First-principles data

* BaCaLaSbO6 (P-1): r2SCAN VB1–VB2 splitting 0.00 eV
* sodium magnesium arsenide (NaMg₄As₃) (R3̄m, no. 166): r2SCAN sodium electric field gradient (V_zz) -0.118 ×10²¹ V/m², EFG asymmetry parameter η at the Na site 0.00, magnitude of e²qQ/h at the Na site 0.297 MHz, highest Na NQR frequency 0.148 MHz
* hafnium molybdenum phosphide (Hf₉Mo₄P) (P6₃/mmc, no. 194): r2SCAN rigidity modulus 61.8 GPa, Young's modulus E 163 GPa, negative ratio of transverse to axial strain 0.32, D_calc 12.1 g/cm³, K 146 GPa, elastic anisotropy (universal index) 0.15
* C₂₀H₂₄N₆NiO₄ (P1̄, no. 2): r2SCAN+rVV10 density-of-states mass of conduction electrons 11 m_0, N_C (300 K) 8.9e+20 cm^-3, CB1–CB2 separation 0.41 eV, effective mass of holes 39 m_0, m*_DOS,h 18 m_0, N_v at 300 K 1.9e+21 cm^-3
* SrInGa2 (Pnma): r2SCAN real dielectric function ε_1(633 nm) 4.3, imaginary part of the relative permittivity at 633 nm 28
* CuAu3Te2 (R-3m): r2SCAN+rVV10 copper electric field gradient (V_zz) -2.22 ×10²¹ V/m², EFG asymmetry parameter η at the Cu site 0.00, magnitude of e²qQ/h at the Cu site 11.8 MHz, highest Cu NQR frequency 5.90 MHz, tellurium electric field gradient (V_zz) -0.29 ×10²¹ V/m², EFG asymmetry parameter η at the Te site 0.00
* LiGaP₂Se₆ (P3̄1c, no. 163): r2SCAN+rVV10 shifted to the HSE06 gap calculated absorption threshold measured from the band-gap energy 0.49 eV, optical absorption edge at 10 μm⁻¹ (direct transitions only) 2.88 eV, α_direct at λ = 589 nm 0.30 per μm, ideal solar conversion efficiency of a 0.5 micron thick PV cell without phonon-assisted absorption 14.2 %
* strontium palladium gallium germanide (Sr₂PdGa₄Ge₃) (P4̄m2, no. 115): r2SCAN D_calc 6.11 g/cm³
* Cu₂Zn(SO₃)₂·2H₂O (P2₁/c, no. 14): HSE06 calculated minimum vertical gap between the valence and conduction bands 5.67 eV, bandgap calculated with spin–orbit coupling (SOC) 5.49 eV
* zirconium nitride fluoride (ZrNF) (R3̄m, no. 166): HSE06 calculated minimum vertical gap between the valence and conduction bands 3.19 eV, bandgap calculated with spin–orbit coupling (SOC) 3.19 eV
* nickel platinum tin silicide (Ni₂Pt₂SnSi) (P4mm, no. 99): r2SCAN volume per atom 14.3 Å^3/atom
* TlNpO₂(CO₃) (P6₃/mmc, no. 194): r2SCAN Np-site μ_spin magnitude (incl. SOC) 1.49 μB